rock-salt MgO, Pb replacing Mg, defect charge of +2 by HSE06 hybrid DFT → onsite force constant Φii of the lead atom along any direction 29.6 eV/Å²